Simulation summary

We ran PET-OMat-S (machine-learned potential) on monoclinic In3AlN3P in Cm and found that its formation energy per atom is -0.22 eV/atom.

When hexagonal RhPd in P-6m2 is calculated with HSE06, the computed VBM–CBM gap is 0.00 eV.

When orthorhombic Sc2HfN3 in Immm is calculated with r2SCAN, the λ is 0.319 and the 300 K electron mean free path is 14.25 nm.

When trigonal NaCu3S2 in P-3m1 is calculated with PBEsol (remark: without LO-TO splitting), the maximum zone-center phonon frequency (no LO-TO splitting) is 439 cm-1.

We ran TPSSh on cubic Mg4InNbO8 in F-43m and found that its computed lowest direct bandgap is 4.150 eV.

When tetragonal nickel germanide in P4/nmm ((110) biaxial strain, ε = -1.5%) is calculated with r2SCAN (remark: without LO-TO splitting), the maximum zone-center phonon frequency (no LO-TO splitting) is 312 cm-1.

We ran Stillinger-Weber (force field) on monoclinic ZnCd2HgSe4 in Cm and found that its B0 is 57 GPa.

We ran LDA on tetragonal SrZnGeS4 in I-4 and found that its harmonic mean of the directional hole effective masses is 1.393 m₀.

When Be2Cd3Te5 in I-4m2 is calculated with PET-OMat-S (machine-learned potential) (remark: without LO-TO splitting), the maximum zone-center phonon frequency (no LO-TO splitting) is 436 cm-1.

When monoclinic MgLi2SnSSe3 in Cm is calculated with PET-OMat-S (machine-learned potential), the atomic volume is 25.2 Å³ per atom.

We ran LDA on tetragonal Sr2HfS4 in I4/mmm and found that its computed VBM–CBM gap is 0.29 eV.

We ran LDA on cubic Mo6CuAl in Pm-3 (remark: doubtful) and found that its near-Fermi-level density of states (DOS, window half-width ≈ 0.2 eV) is 0.613 states/eV per atom.